Computed values

formula	space group	theory	volume [Å³ per atom]
Ti3CoPd2	P4/mmm	MACE-MPA-0 (machine-learned potential)	14.8
ordered In0.5Ga0.5Se	Pmm2	rVV10	28.3